DFT results

BiCa2GaO6 (P2_1/c), Ga vacancy, in equilibrium with the competing phases the host would decompose into by r2SCAN with HSE06 band edges (remark: further charges may be stable) -> energy of defect formation with the Fermi level at the gap centre 4.23 eV
O12Y4Zr3 (P-1), Zr interstitial, in the growth limit that most favours this defect by r2SCAN with HSE06 band edges -> energy of defect formation with the Fermi level at the gap centre -0.56 eV
YTa3N6 (P21/m) by r²SCAN -> formation energy relative to the convex hull 58 meV/atom, cohesive energy 7.05 eV/atom, ρ_calc 10.47 g/cm³, formation energy per atom including spin-orbit coupling -1.374 eV/atom
ordered GeTe0.5Se0.5 (R3m), H interstitial by HSE -> (−1/0) charge transition level above the VBM 0.01 eV, (−1/0) charge transition level below the CBM 0.44 eV
lapieite (CuNiS3Sb), Ni-on-Cu antisite defect, in the growth limit that most favours this defect by r2SCAN with HSE06 band edges -> charge-state +1 formation energy (EF at the VB maximum) -0.38 eV, charge-state 0 formation energy (EF at the VB maximum) 0.33 eV, charge-state -1 formation energy (EF at the VB maximum) 1.41 eV
wollastonite (CaO3Si) (P-1), Ca vacancy, on the 2i (0.03, 0.25, 0.01) site by HSE -> (+1/+2) charge transition level above the VBM 0.87 eV, (+1/+2) charge transition level below the CBM 5.79 eV, (−1/+1) charge transition level above the VBM 1.63 eV, (−1/+1) charge transition level below the CBM 5.03 eV, (−2/−1) charge transition level above the VBM 1.68 eV, (−2/−1) charge transition level below the CBM 4.98 eV
CdSeTe4Zn4 (Imm2), H interstitial, in the growth limit that most favours this defect by r2SCAN+rVV10 with HSE06 band edges -> charge-state +1 formation energy (EF at the VB maximum) 1.19 eV, charge-state 0 formation energy (EF at the VB maximum) 2.69 eV, charge-state -1 formation energy (EF at the VB maximum) 3.25 eV
cubic Sc2O3 (Ia-3), Al on Sc's site next to N on O's site by HSE -> metastable (+1/+2) charge transition level above the VBM 2.30 eV, metastable (+1/+2) charge transition level below the CBM 3.39 eV, metastable (0/+1) charge transition level above the VBM 1.94 eV, metastable (0/+1) charge transition level below the CBM 3.75 eV
O2SScY(1 0 0) slab (P4mm), a half-occupied layer of YO termination above ScOS by r²SCAN -> specific surface energy 1.22 J/m²
AsHgInSe (R3m), H interstitial, in the growth limit that most favours this defect by r2SCAN+rVV10 with HSE06 band edges -> charge-state +1 formation energy (EF at the VB maximum) 0.88 eV, charge-state 0 formation energy (EF at the VB maximum) 1.08 eV
Cu2HgSeSiTe3 (Cm), Cr at the Cu position by r2SCAN+rVV10 with HSE06 band edges (remark: further charges may be stable) -> ZPL position for hole capture by a center of charge 0 0.48 eV, reorganization energy for hole capture by the q = 0 defect 0.07 eV, PL peak position for radiative hole capture by the 0 charge state 0.41 eV, luminescence band width at 300 K for capture of a hole by the defect with charge 0 0.14 eV
Ir3Si2(10-10) slab (P-3m1), a half-occupied layer of Ir termination above IrSi by r²SCAN -> mean in-plane tensile surface stress 2.1 N/m